First-principles data

When Ti2RuCoSb2 [R3m] is calculated with SevenNet-0 (machine-learned potential), the second-order elastic constant C44 is 32.14 GPa, the isotropic Poisson ratio (VRH) is 0.393, the polycrystalline longitudinal sound velocity is 4.612 km s⁻¹, the polycrystalline transverse sound velocity is 1.937 km s⁻¹ and the Θ_D (elastic) is 246.9 K.
When AsIn3S3 [Cm] ((010) plane strained biaxially by -2.25%) is calculated with HSE06, the computed E_gap is 1.4 eV.
We ran r2SCAN on Ag4CuAl5 [P4/mmm] (on the lattice of Rh4CuAl5) and found that its DOS near E_F (about ±0.2 eV) is 0.279 states/eV per atom.
When Ag2MgSe4Te [P2/m] is calculated with PBEsol, the DOS near E_F (about ±0.4 eV) is 0.334 states/eV per atom and the ΔE relative to the Imma ordered structure (46% unlike pairs) is -0.266 meV/atom.
When Fe6In2SnPb3 [Imm2] (at 3 GPa) is calculated with PBEsol (remark: not the ground state), the net magnetization is 0.9 μB/atom.
When YCu2BiO2Se2 [Cmm2] (at 5 GPa) is calculated with MACE-MPA-0 (machine-learned potential), the volume per atom is 16 A^3/atom.
When CoPd2Pt2 [I4/mmm] (at 10 GPa) is calculated with LDA, the DOS near E_F (about ±0.2 eV) is 1.290 states/eV per atom, the near-E_F spin polarization is -9.52 % and the largest local spin magnetic moment μ_spin is 1.923 μB.
We ran r2SCAN on N5NiZr4 [I4/m] and found that its DOS near E_F (about ±0.2 eV) is 0.297 states/eV per atom, its near-E_F spin polarization is -23.89 % and its largest local spin magnetic moment μ_spin is 1.342 μB.